Simulation summary

* one Cl atom on free-standing graphene with a single C vacancy whose 3 rim atoms are replaced by N: transition-state theory on rev-vdW-DF2 on r²SCAN+rVV10 geometries (remark: not checked against measurements; bonds of the sheet break open; the atom probably desorbs more easily than it passes; rough, by a factor of ten or more; no tunnelling) log₁₀(k/s⁻¹) for through-sheet barrier crossing from the landing site at 25 °C -79.2, log₁₀(k/s⁻¹) for through-sheet barrier crossing from the landing site at 400 °C -28.5
* one H2 molecule on free-standing graphene with a four-atom hole (one C and its three neighbours): transition-state theory on RPBE-D3(0) on r²SCAN+rVV10 geometries (remark: not checked against measurements; rough, by a factor of ten or more; no tunnelling) log10 of the permeation rate per pore in s⁻¹ from the gas at 1 bar and 25 °C -16.7, log10 of the permeation rate per pore in s⁻¹ from the gas at 1 bar and 400 °C -3.8